Calculated properties

Compound & Space group & Functional & Remark & Excess enthalpy over a mechanical mixture of Cmcm MoRh$_2$ and Cmcm WRh$_2$ [meV/atom] \\
\hline
ordered Mo$_{0.75}$W$_{0.25}$Rh$_2$ & Cm & BEEF-vdW & doubtful: it includes the strain energy of another functional's geometry & -0.040 \\
ordered Mo$_{0.5}$W$_{0.5}$Rh$_2$ & P-1 & r²SCAN+SOC & doubtful: it includes the strain energy of another functional's geometry & -0.200 \\